According to RPBE//r2SCAN+rVV10, the reaction O-H* + [Cu(iPr-amd)]2 → O-Cu2(iPr-amd)* + HiPr-amd (first ligand exchange; iPr-amd = N,N'-diisopropylacetamidinato) on OH-terminated α-cristobalite SiO₂(101) with 4.9 OH nm⁻² as single silanols (cell area 1.63 nm²) (remark: not checked against measurements) has a reactant Ead (negative for exothermic adsorption) of 0.46 eV, a reaction energy after byproduct desorption, relative to the separated reactants of 0.58 eV, a reaction energy from separated reactants to separated products at the most favorable site found of 0.67 eV, a reaction energy from isolated reactants to adsorbed products (before desorption) of 1.08 eV and an energy of desorption of the volatile reaction product of -0.50 eV.
At the HSE06-D3(BJ)//r2SCAN+rVV10 level, the reaction NH3(g) + C2H5* → NH2* + C2H6(g) (exchange with a surface group; the molecule's H atom bonds to the surface group's C atom, and the rest of the molecule stays on the surface) at a surface In atom on otherwise adsorbate-free InN(112̄0) surface (with an H-terminated N neighbour, 1.40 nm² supercell) (remark: not checked against measurements) shows a pre-reaction adsorption energy, negative when bound of -1.65 eV, a net reaction energy including product desorption, from separated reactants to separated products of 0.25 eV, a reaction energy at the most stable site found, from separated reactants to separated products of -0.32 eV, a reaction energy from separated reactants to adsorbed products, before desorption of -0.25 eV and a desorption energy of the volatile product of 0.50 eV.
At the rev-vdW-DF2//r2SCAN+rVV10 level, the etch step *AlCl + HCl(g) → *AlCl-Cl + H (on 1 Cl) (HCl splitting its H-Cl bond; once the site has reacted with 1 HCl) on amorphous-phase Al₂O₃ with a clean, unfunctionalized surface (initial-state d(Al–O) = 1.71, 1.79, 1.82 Å, d(Al–Cl) = 2.11 Å, 1.11 nm² surface cell) (remark: not checked against measurements; one patch of a glass that a learned potential made) shows an initial-state adsorption energy Ead (negative for binding) of -0.57 eV.
At the RPBE//r2SCAN+rVV10 level, the reaction SiH4(g) → SiH3* + H* (dissociative adsorption) at two atoms of one trimer (bare As and bare As) on bare InAs(111)B-(2×2) (1.92 nm² supercell) (remark: not checked against measurements) shows a pre-reaction adsorption energy, negative when bound of 0.19 eV.